Computed values

LDA gives B₂FeMn [Imm2, #44] a ΔH_f of -0.33 eV per atom.
LDA gives TaMoCN [Pmm2] a ΔH_f of -0.89 eV per atom.
LDA predicts that Sc4CuAgGa6 [Fmm2] (remark: doubtful: it includes the strain energy of another functional's geometry) has a ΔH_f of -0.60 eV per atom.
rSCAN gives ordered AlAs₀.₅Sb₀.₅ [I-42d, #122] (remark: doubtful: it includes the strain energy of another functional's geometry) a ΔH_f of -0.44 eV per atom.
OFR2 gives Ta2VPt [P4/mmm] a ΔH_f of -0.33 eV per atom.
r²SCAN-L gives Co₃Mg₄PtSb₄ [P-43m, #215] a ΔH_f of -0.30 eV per atom.
PET-OMAD-S (machine-learned potential) gives B₃GaP₂Sb₂ [Cmm2, #35] a ΔH_f of 0.16 eV per atom.
r²SCAN gives BaMg₂S₃ [P-3m1, #164] a ΔH_f of -1.79 eV per atom.
r²SCAN predicts that Cd₃PbSSe₂Te [Cm, #8] has a ΔH_f of -0.63 eV per atom.
PET-OMat-S (machine-learned potential) gives N₃Nb₅Ta [Cm, #8] a ΔH_f of -0.89 eV per atom.
TM predicts that AlCa₃O [Pm-3m, #221] has a ΔH_f of -1.30 eV per atom.
r²SCAN+D4 predicts that ordered K₃CuI₀.₅Br₁.₅ [C2, #5] has a ΔH_f of -1.11 eV per atom.
HSE gives BaO₆TiW [P312, #149] a ΔH_f of -2.83 eV per atom.
GGA-PBEsol predicts that Ga₂MnV [F-43m, #216] has a ΔH_f of -0.03 eV per atom.
BEEF-vdW gives CoHf₅ [P4/mmm, #123] a ΔH_f of -0.09 eV per atom.
RPA@r²SCAN gives GeN₂OPb [Cm, #8] a ΔH_f of 0.10 eV per atom.